GGA-PBEsol gives polar orthorhombic (Pca21) HfO2 with Ca on 3.12% of the cation sites and compensating vacancies on 1.56% of the O sites ((001) film at +2% biaxial strain, one quasi-random Hf31CaO63 cell, uniform polarization reversal with the polar and spacer layers swapping roles) (remark: not checked against measurements) a switching barrier E<sub>b</sub> of 15.4 meV per formula unit, a ΔE between final and initial polarization states, E<sub>final</sub> − E<sub>initial</sub>, with dopants kept on their original sites of 10.9 meV per formula unit and a half of the polarisation reversal 2P_s along the c-axis of 43.4 μC/cm2.
HSE06 on r2SCAN+rVV10 geometries predicts that the polar o-phase of Hf<sub>0.5</sub>Zr<sub>0.5</sub>O<sub>2</sub> (Pca2₁) (stress-free, single Hf<sub>16</sub>Zr<sub>16</sub>O<sub>64</sub> special quasirandom structure, collective polarization reversal through the nonpolar tetragonal intermediate) (remark: not checked against measurements) has a switching barrier E<sub>b</sub> of 59.4 meV per formula unit.
r²SCAN predicts that the polar Pca2₁ phase of HfO<sub>2</sub> with 6.25 cat.% V and N on 3.12% of anion sites (stress-free boundary conditions, one quasirandom Hf<sub>30</sub>V<sub>2</sub>O<sub>62</sub>N<sub>2</sub> simulation cell, whole-cell polarization switching that swaps polar and spacer layers) (remark: not checked against measurements) has a switching barrier E<sub>b</sub> of 41.4 meV per formula unit, a ΔE between final and initial polarization states, E<sub>final</sub> − E<sub>initial</sub>, with dopants kept on their original sites of 19.5 meV per formula unit and a half of the polarisation reversal 2P_s along the c-axis of 44.8 μC/cm2.
DFT-LDA gives the polar o-phase of HfO<sub>2</sub> (Pca2₁) ((101) film, biaxial strain ε = +1%, uniform switching, tetragonal pathway) (remark: not checked against measurements) a switching barrier E<sub>b</sub> of 73.2 meV per formula unit and a half of the polarisation reversal 2P_s along the c-axis of 54.6 μC/cm2.
DFT-LDA predicts that polar orthorhombic (Pca21) Hf0.5Zr0.5O2 with Sc on 6.25% of the cation sites and compensating vacancies on 1.56% of the O sites ((001) film at +1% biaxial strain, one quasi-random Hf15Zr15Sc2O63 cell, uniform polarization reversal with oxygen crossing the cation planes, through Pbcm) (remark: not checked against measurements) has a switching barrier E<sub>b</sub> of 147.5 meV per formula unit, a ΔE between final and initial polarization states, E<sub>final</sub> − E<sub>initial</sub>, with dopants kept on their original sites of 2.2 meV per formula unit and a half of the polarisation reversal 2P_s along the c-axis of 66.8 μC/cm2.
GGA-PBEsol gives polar orthorhombic (Pca21) ZrO2 with Ba on 3.12% of the cation sites and compensating vacancies on 1.56% of the O sites ((111) film at +1% biaxial strain, one quasi-random Zr31BaO63 cell, lowest unconstrained path found for polarization reversal in 32 formula units) (remark: not checked against measurements) a switching barrier E<sub>b</sub> of 42.3 meV per formula unit.
HSE06 on r2SCAN+rVV10 geometries predicts that o-HfO<sub>2</sub> (Pca2₁, polar) with 1.56% of O sites vacant and uncompensated (homogeneous switching via polar/spacer layer exchange, stress-free Hf<sub>32</sub>O<sub>63</sub> cell) (remark: not checked against measurements; may be too low, as this method's own top may lie elsewhere; another path to the same state is lower) has a switching barrier E<sub>b</sub> of 59.4 meV per formula unit.
GGA-PBEsol predicts that wurtzite AlN with Ca on 16.7% of the cation sites and V on 8.33% of the cation sites (stress-free, one quasi-random Al36Ca8V4N48 cell, lowest unconstrained path found for polarization reversal in 48 formula units) (remark: not checked against measurements) has a switching barrier E<sub>b</sub> of 69.8 meV per formula unit.
r2SCAN+rVV10 gives Hf<sub>0.5</sub>Zr<sub>0.5</sub>O<sub>2</sub>:(Ga,Ta) in the polar Pca2₁ phase, on 6.25% and 6.25% of cation sites respectively (zero stress, single Hf<sub>14</sub>Zr<sub>14</sub>Ga<sub>2</sub>Ta<sub>2</sub>O<sub>64</sub> SQS, lowest-energy unconstrained switching path found, 32 f.u. reversed) (remark: not checked against measurements) a switching barrier E<sub>b</sub> of 29.2 meV per formula unit.
HSE06 on r2SCAN+rVV10 geometries gives polar orthorhombic (Pca21) ZrO2 with Sc on 12.5% of the cation sites and compensating vacancies on 3.12% of the O sites (stress-free, one quasi-random Zr28Sc4O62 cell, uniform polarization reversal with oxygen crossing the cation planes, through Pbcm) (remark: not checked against measurements; the polar phase is strongly distorted) a switching barrier E<sub>b</sub> of 191.2 meV per formula unit.
r2SCAN+rVV10 predicts that wurtzite AlN with Sc on 25% of the cation sites (stress-free, one quasi-random Al36Sc12N48 cell, uniform polarization reversal through the layered hexagonal structure) (remark: not checked against measurements) has a switching barrier E<sub>b</sub> of 117.4 meV per formula unit and a ΔE between final and initial polarization states, E<sub>final</sub> − E<sub>initial</sub>, with dopants kept on their original sites of 4.0 meV per formula unit.
r2SCAN+rVV10 gives wurtzite GaN doped with 33.3% In on the cation sites (film orientation (0001), biaxial strain +2%, one Ga<sub>32</sub>In<sub>16</sub>N<sub>48</sub> SQS, switching path: uniform, via layered hexagonal) (remark: not checked against measurements) a switching barrier E<sub>b</sub> of 424.5 meV per formula unit, a ΔE between final and initial polarization states, E<sub>final</sub> − E<sub>initial</sub>, with dopants kept on their original sites of 0.2 meV per formula unit and a half of the polarisation reversal 2P_s along the c-axis of 116.2 μC/cm2.